{"formula": "first intermediate in the aqueous cleavage of the Ge-Ge bond of Ge(GeH3)(OH)2-GeH3 (a cluster model of germanium) by HF", "case": "6 further explicit waters, etchant at 1 mol/L, associative path; at this point: adduct", "xc": "ωB97M-V/SMD//B3LYP-D4", "Wiberg bond index of the Ge–Ge bond to the leaving group": 0.93, "central Ge atomic charge (IAO) [e]": 0.94, "partial charge on the leaving germanium from intrinsic atomic orbital analysis [e]": 0.26, "WBI of the newly formed Ge–F bond": 0.28}
{"formula": "H impurity at the coincidence interface of (111)-oriented Cu and (110)-oriented Mo", "case": "one solute per 1.11 nm² of interface, lattice-matched at 10:8 surface cells with a 5.3° twist, mismatch strain of 0.3% and -1.7% taken up by Mo", "xc": "r2SCAN meta-GGA", "remark": "not checked against measurements; an idealized interface, with no sites tried inside the Mo", "ΔE_seg for the lowest-energy segregation site, bulk Cu interstitial reference (negative = attractive) [eV]": -0.42}
{"formula": "GaP:Se (F-43m, [Se] = 1.5×10²¹ cm⁻³, 6.25% of the P sublattice)", "case": "periodic neutral impurities, r2SCAN lattice of the undoped host, spin-orbit coupling neglected", "xc": "TASK on r²SCAN geometries", "remark": "not checked against measurements", "energy shift on doping of the lowest component of the split conduction band minimum [eV]": -0.156, "spectral weight (split conduction band edge, lowest level) [%]": 82, "shift with doping of the next-to-lowest level of the split conduction band minimum (CBM) [eV]": 0.234, "spectral weight of the second-lowest sublevel of the split CBM [%]": 12}
{"formula": "2H-MoTe2 (P63/mmc) with Br on 1% of the Te sites (2.6×10²⁰ cm⁻³)", "case": "bulk layered crystal, periodic array of neutral dopants, at the undoped r2SCAN+rVV10 lattice, site symmetry m, no spin-orbit coupling", "xc": "LAK on r²SCAN+rVV10 geometries", "remark": "not checked against measurements", "computed undoped host band gap [eV]": 0.942}
{"formula": "CHC* → C2* + H* on Ru/Si-terminated CsCl-type RuSi(110) with 14.4 Si/nm² preadsorbed", "case": "0.97 nm² of surface per periodic cell", "xc": "harmonic transition-state theory on r²SCAN+rVV10//rev-vdW-DF2", "remark": "the same calculation in rev-vdW-DF2 missed its lab check on clean surfaces' barriers; the surface itself rearranges; the barrier may be too high, as the path starts above the reactants' lowest state", "base-10 logarithm of the per-site reverse rate constant in s⁻¹ at 300 °C and unit coverages": 2.3}
{"formula": "non-crystalline In2O3", "case": "H atom (of a hydroxyl; nearest O at 0.988 and 1.83 Å; its O has In at 2.12 Å (which has 5 O), In at 2.19 Å (6 O)) at interstitial H (charge +1; as a hydroxyl; nearest metals In at 2.5 Å, In at 2.6 Å, In at 2.7 Å, In at 2.8 Å and In at 3.0 Å)", "xc": "LAK on r²SCAN geometries", "remark": "such values missed their lab check, which had only other elements; a learned potential made the glass", "²H quadrupolar coupling constant (C_Q) [MHz]": 0.222, "η (EFG)": 0.04}
{"formula": "monoclinic ZrO2", "sg": "P21/c", "case": "C_O-Ti_Zr, charge +1, spin 1/2, on the O site with 3 Zr at a mean 2.09 Å, about C1 symmetry, nucleus: Zr with 6 O at 2.04 to 2.28 Å and 1 C at 2.69 Å, 2.69 Å from the atom with the most spin", "xc": "PBEsol on HSE06 geometries", "remark": "hardly checked against measurements for such a metal; this charge is never the stable one; the isotropic part lacks core polarization", "axial hyperfine parameter b of ⁹¹Zr (defined by A∥ = a + 2b) [MHz]": -1.92}
{"formula": "4H-SiC", "case": "Ca_C defect, 4H, hexagonal C site, q=+3, 1 unpaired e⁻, Ca displaced from the lattice site", "xc": "GGA-PBEsol", "remark": "rough, as its electronic state depends on the k-points", "d(Ca–Si) for the 2 closest Si neighboring Ca or its starting site [Å]": 2.37, "k_stretch(Ca–Si) for the 2 nearest Si neighbouring Ca or its starting site [eV/Å²]": 12.2, "d(Ca–C) for the 2 closest C neighboring Ca or its starting site [Å]": 2.51, "k_stretch(Ca–C) for the 2 nearest C neighbouring Ca or its starting site [eV/Å²]": 2.1, "d(Ca–C) for the 3rd–4th closest C atoms among the neighbours of Ca and of its original site [Å]": 2.53, "radial force constant for the 3rd to 4th shortest Ca–C contacts (counting C atoms neighbouring Ca or its unrelaxed site) [eV/Å²]": 1.9}
{"formula": "non-crystalline HfO2 layer over a non-crystalline SiO2 underlayer", "case": "O atom (bonded to 3 Hf at 1.97 to 2.09 Å; 3.8 Å from the defect's centre; 3.2 Å into the amorphous HfO2 from the other interface) at an O vacancy (charge +1; spin moment 1 μB; 5.5 Å into the amorphous HfO2 from the interface) in a stack", "xc": "PBEsol ΔSCF on HSE06 geometries", "remark": "atoms' shifts narrowly missed their lab check; one small model of the interface; the mean of any spin-split line", "O 1s core-level shift relative to the same atom in the defect-free structure [eV]": 0.26}
{"formula": "amorphous ZrO2 on amorphous Al2O3", "case": "Al atom (bonded to 4 O at 1.71 to 1.72 Å; 2.2 Å from the defect's centre; 1.5 Å into the amorphous Al2O3 from the interface) at an O vacancy (charge +2; 2.0 Å into the amorphous Al2O3 from the interface) in a stack", "xc": "HSE06 hybrid DFT", "remark": "one small model of the interface; includes a wider rearrangement of the stack", "ground-state IAO charge of Al [e]": 1.30}
{"formula": "entrance-channel complex of the gas-phase SiF(OCH3)3 + HF → SiF2(OCH3)2 + CH3OH protolysis", "case": "total electron spin 0", "xc": "ωB97X-D3(BJ)", "ΔS with respect to the free reactants at 298 K and 1 bar [J/(mol K)]": -116.1, "Hirshfeld group charge Q of the atoms originating from the first reactant [e]": 0.12}
{"formula": "Si2CN4", "sg": "Aea2", "case": "Nb_Si defect", "xc": "HSE06 hybrid DFT", "remark": "less sure for a partly filled d or f shell; the carriers may be the host's own; a charge may not be stable; the host's gap may be too narrow; this method missed its lab check", "E(-1/-2) - E_VBM [eV]": 5.10, "E_CBM - E(-1/-2) [eV]": 0.69}
{"formula": "fifth transition state in the aqueous cleavage of the Si-Si bond of SiF3-SiF3 (a cluster model of silicon) by F⁻", "case": "3 further explicit waters, etchant at 1 mol/L, associative path; at this point: Si-O forms and 2 H transfers", "xc": "ωB97M-V/SMD//B3LYP-D4", "central Si atomic charge (IAO) [e]": 2.08, "partial charge on the leaving silicon from intrinsic atomic orbital analysis [e]": 1.10}
{"formula": "first-order saddle point on the gas-phase protolysis pathway from Hf(CH3O)2(NH2)2 + NH3 to Hf(CH3O)(NH2)3 + CH3OH", "case": "on the singlet potential energy surface", "xc": "ωB97X-D3(BJ)", "Hf-O distance (breaking bond) [Å]": 2.26, "Mayer bond order of the scissile hafnium–oxygen bond": 0.44, "H-N distance (breaking bond) [Å]": 1.38, "Mayer bond order of the scissile hydrogen–nitrogen bond": 0.39, "forming Hf–N bond length [Å]": 2.23, "BO_Mayer(Hf–N) of the forming bond": 0.67}
{"formula": "diffusion of the pair of substitutional Si and a vacancy on Ta sites along the (11-21) twin boundary in WC-type TaN", "xc": "GGA-PBEsol", "remark": "not checked against measurements; not relaxed in its magnetic state", "energy of the defect at the boundary minus that of the same defect in bulk TaN [eV]": -2.70}
{"formula": "gas-phase ion-pair formation e⁻ + MnCp(CO)(CNMe) → MnCp(CNMe)⁻ + CO⁺ + e⁻", "case": "CNMe: methyl isocyanide", "xc": "PBE0-D3(BJ)//ωB97X-D3(BJ)", "remark": "not checked against measurements; a ground state's spin is unsure", "thermodynamic threshold energy at 0 K [eV]": 14.69}
{"formula": "pristine surface of amorphous InGaZnO4", "case": "C atom (bonded to H, 2 C and Pt; one of 3 alike) of intact adsorbed Pt(MeCp)Me3, areal coverage of 0.86 per square nanometer", "xc": "PBEsol ΔSCF on r²SCAN+rVV10 geometries", "remark": "not checked against measurements; one small patch, and a learned potential made the glass", "core-level C 1s binding-energy shift (relative to C bonded to H, 2 C and Pt in gaseous Pt(MeCp)Me3, a mean over 3 such atoms) [eV]": 0.56}
{"formula": "HfN", "sg": "Fm-3m", "case": "Sn_N defect", "xc": "PBEsol on r²SCAN geometries", "remark": "not checked against measurements", "defect formation energy of dissolved Sn, chemical potentials set by bulk Sn and N2 [eV]": 10.82}
{"formula": "single Fe atom adsorbed on Ag(100)", "xc": "RPBE", "remark": "the same calculation in r2SCAN+rVV10 missed its lab check on barriers", "lowest hopping diffusion barrier [eV]": 0.580, "surface exchange barrier [eV]": 0.268}
{"formula": "EtSH adsorbed on hydroxylated tetragonal SrTiO3(001), SrO-ended, with 3.3 OH that bridge two Sr and 3.3 lattice OH per nm²", "case": "adsorbed without dissociation, 0.83/nm²", "xc": "ωB97M-V//r²SCAN+rVV10", "remark": "not checked against measurements; the real surface's reconstruction is left out; the surface is metastable, as it has a lower form; at best metastable, as a reacted form is lower in r2SCAN+rVV10", "ΔE_ads (negative means binding) [eV]": -0.76}
{"formula": "CO* dissociation to C* and O* on the Si/Ti termination of Ti5Si3(0001)", "xc": "harmonic transition-state theory on RPBE//rev-vdW-DF2", "remark": "the program warned about an electronic state", "200 °C forward rate constant, log10(k/s⁻¹)": 2.4, "300 °C forward rate constant, log10(k/s⁻¹)": 4.3, "400 °C forward rate constant, log10(k/s⁻¹)": 5.6, "log10 of the reactive uptake coefficient per gas-surface collision at T = 300 °C": 0.0}
{"formula": "CoSi", "sg": "P213", "case": "B20 structure, (001)[110] shear, other stresses relaxed", "xc": "r2SCAN meta-GGA", "d(Co–Co) (most elongated Co–Co bond, shear strain γ = 0%) [Å]": 2.695, "d(Co–Co) (most elongated Co–Co bond, shear strain γ = 1.4%) [Å]": 2.718, "d(Co–Co) (most elongated Co–Co bond, shear strain γ = 3.5%) [Å]": 2.755, "d(Co–Co) (most elongated Co–Co bond, shear strain γ = 7%) [Å]": 2.819, "d(Co–Co) (most elongated Co–Co bond, shear strain γ = 10.5%) [Å]": 2.891, "d(Co–Co) (most elongated Co–Co bond, shear strain γ = 14%) [Å]": 2.966}
{"formula": "a-InGaO (In:Ga = 1:5)", "case": "O atom (bonded to 3 Ga; 2.37 Å from the defect) at interstitial H (charge -1; as H on metal; nearest metals Ga at 1.5 Å, Ga at 2.7 Å, Ga at 2.8 Å, Ga at 2.9 Å and Ga at 3.1 Å)", "xc": "LAK on r²SCAN geometries", "remark": "such values missed their lab check; a learned potential made the glass; usually not the lowest form at this charge", "nuclear quadrupole coupling constant C_Q of ¹⁷O [MHz]": 4.99}
{"formula": "a-InGaO (In:Ga = 1:1)", "case": "O atom (bonded to 3 In; 3.34 Å from the defect) at interstitial H (charge -1; as H on metal; nearest metals Ga at 1.5 Å, In at 2.3 Å, Ga at 3.2 Å, In at 3.3 Å and Ga at 3.3 Å)", "xc": "HSE06 on r²SCAN geometries", "remark": "such values missed their lab check; a learned potential made the glass; usually not the lowest form at this charge", "nuclear quadrupole coupling constant C_Q of ¹⁷O [MHz]": 6.15}
{"formula": "(101) face of low-cristobalite SiO2 carrying 4.9 Cl atoms per nm²", "case": "one impact of a neutral 25 eV Ar atom, 0° incidence (along the normal), aimed 0.1 Å from the top Si atom, passing an Cl 1.9 Å above the top at 0.79 Å and an Si at the top at 0.10 Å, slab temperature 0 K, depths from the uppermost host atom, positive into the slab", "xc": "r²SCAN molecular dynamics", "remark": "one trajectory, not a mean", "instantaneous separation r between the projectile and its nearest neighbour at 40.1 fs [Å]": 2.69, "instantaneous separation r between the projectile and its nearest neighbour at 51 fs [Å]": 2.41, "instantaneous separation r between the projectile and its nearest neighbour at 74.7 fs [Å]": 2.79, "instantaneous separation r between the projectile and its nearest neighbour at 131 fs [Å]": 2.79, "instantaneous separation r between the projectile and its nearest neighbour at 242 fs [Å]": 3.76, "instantaneous separation r between the projectile and its nearest neighbour at 315.5 fs [Å]": 4.04}
{"formula": "5-layer stack of H-MoTe2 in AbA BcB CaC BcB AbA stacking", "case": "site order: bottom to top, uppercase = anion", "xc": "r²SCAN+rVV10", "remark": "not checked against measurements", "vacuum-aligned VBM at Γ (upper-side vacuum) [eV]": -4.914, "layer-resolved VBM weight (layer 1, numbered bottom to top) [%]": 3, "layer-resolved VBM weight (layer 2, numbered bottom to top) [%]": 24, "layer-resolved VBM weight (layer 3, numbered bottom to top) [%]": 48, "layer-resolved VBM weight (layer 4, numbered bottom to top) [%]": 24, "layer-resolved VBM weight (layer 5, numbered bottom to top) [%]": 3}
{"formula": "reaction Ru(EtCp)(dmpd)* → Ru(cyclo[C(CH2CH3)CCHCHCH])(dmpd)* + H* on Ru(10-15) precovered with 11.8 H per nm²", "case": "1.69 nm² cell, dmpd: 2,4-dimethylpentadienyl", "xc": "harmonic transition-state theory on rev-vdW-DF2", "remark": "this method missed its lab check on clean surfaces' barriers; the barrier may be far too high, as the path may not begin at the reactant's lowest pose; may be too fast, as any rise to the separated fragments isn't counted", "200 °C forward rate constant, log10(k/s⁻¹)": 4.0, "300 °C forward rate constant, log10(k/s⁻¹)": 5.5, "400 °C forward rate constant, log10(k/s⁻¹)": 6.7, "log10 γ (reaction probability per gas-phase collision with the surface, no blocking by the layer, 300 °C)": 0.0}
{"formula": "Al(N(CH3)2)2I adsorbed on Al/Cu-terminated θ-CuAl2(101)", "xc": "detailed balance with unit sticking on RPBE//rev-vdW-DF2", "remark": "the same calculation in rev-vdW-DF2 missed its lab check on binding energies", "log₁₀ of the desorption rate coefficient in s⁻¹ at 200 °C": 11.5, "log₁₀ of the desorption rate coefficient in s⁻¹ at 300 °C": 12.9, "log₁₀ of the desorption rate coefficient in s⁻¹ at 400 °C": 13.9}
{"formula": "(2×1) Si(100) with one hydrogen atom chemisorbed on each atom of the surface dimers", "case": "etch step (*Si)2(*SiH)Si• + CH3F(g) → (*Si)2(*SiH)SiF + CH3(g) (the dangling bond taking F from CH3F), computational cell spanning 1.18 nm² in the surface plane", "xc": "transition-state theory on HSE06-D3(BJ)//r²SCAN+rVV10 with a ωB97M-V cluster correction", "remark": "r2SCAN+rVV10 missed its lab check on barriers; semilocal DFT tends to lower or remove radicals' barriers", "log10 reaction rate (s⁻¹ per free site, from gas, 1 Torr, 25 °C)": -10.1, "log10 reaction rate (s⁻¹ per free site, from gas, 1 Torr, 250 °C)": -4.1, "log10 reaction rate (s⁻¹ per free site, from gas, 1 Torr, 600 °C)": -0.6, "log₁₀ of the surface reaction rate constant k (s⁻¹) from the adsorbed state at 25 °C": -3.5, "log₁₀ of the surface reaction rate constant k (s⁻¹) from the adsorbed state at 250 °C": 3.5}
{"formula": "AlN", "case": "Hf_Al-V_N, charge -1, spin 1/2, about C1 symmetry, nucleus: Al with 3 N at 1.93 to 1.96 Å, 2.84 Å from the atom with the most spin", "xc": "HSE06 hybrid DFT", "remark": "the isotropic part lacks core polarization", "²⁷Al Fermi contact coupling A_iso [MHz]": 190, "b(²⁷Al) = (A_∥ − A_iso)/2 [MHz]": 14.2}
{"formula": "a-InZnO (In:Zn = 2:1)", "case": "O atom (bonded to 2 In and 2 Zn; 2.90 Å from the defect) at an O vacancy (charge 0; the missing O was bonded to 2 In and 1 Zn; nearest metals In at 1.5 Å, In at 1.9 Å, Zn at 2.1 Å, Zn at 3.6 Å and In at 3.6 Å)", "xc": "HSE06 on r²SCAN geometries", "remark": "such values missed their lab check; a learned potential made the glass; includes a lasting rearrangement of the glass", "nuclear quadrupole coupling constant C_Q of ¹⁷O [MHz]": 1.59}
{"formula": "TiSi2", "sg": "Cmcm", "case": "interstitial Ar, under 1 bar of Ar, if no compound forms", "xc": "r²SCAN+rVV10 on rescaled r²SCAN geometries", "remark": "not checked against measurements; the lowest interstitial has a host atom off its site, which may take a high barrier to reach; the small cell strains the interstitial, raising its energy", "log10 of the argon solubility (atoms per host atom) at 100 °C": -152.3, "log10 of the argon solubility (atoms per host atom) at 400 °C": -87.6, "log10 of the argon solubility (atoms per host atom) at 800 °C": -57.5}